{"compound": "amorphous SiO2 with 4.1 OH/nm²", "system": "WF6 adsorbed on a full inhibitor layer of acetic acid (bound by AcOH + OH* → C2H3O2* + H2O; 3.4 per nm²), less one molecule per cell,, lateral cell area: 1.45 nm²", "method": "HSE06-D3(BJ)//r2SCAN+rVV10", "remark": "not checked against measurements; one patch of a glass that a learned potential made; the slab has a lower form", "energy of molecular adsorption, with negative values meaning bound [eV]": -0.42}
{"compound": "clean Ru(0001) surface", "system": "iodoethane adsorbed, lateral cell area: 1.01 nm²", "method": "r2SCAN+rVV10", "energy of molecular adsorption, with negative values meaning bound [eV]": -1.62}
{"compound": "amorphous Si3N4 with 4.3 NH2 and 4.3 NH per nm²", "system": "bis(acetylacetonato)dioxomolybdenum adsorbed on a full inhibitor layer of acetic acid (bound by AcOH + NH2* → C2H3O2* + NH3; 4.3 per nm²), 1.16 nm² cell", "method": "HSE06-D3(BJ)//r2SCAN+rVV10", "remark": "not checked against measurements; one patch of a glass that a learned potential made; the slab has a lower form", "energy of molecular adsorption, with negative values meaning bound [eV]": -1.10}
{"compound": "clean W(110) surface", "system": "MoOCl4 adsorbed on a full inhibitor layer of acetic acid (bound by AcOH → C2H3O2* + ½ H2; 7.4 per nm²), lateral cell area: 1.48 nm²", "method": "optB88-vdW//r2SCAN+rVV10", "remark": "not checked against measurements; the adsorbed precursor is ionized, so this holds only at about one per cell", "energy of molecular adsorption, with negative values meaning bound [eV]": -2.08}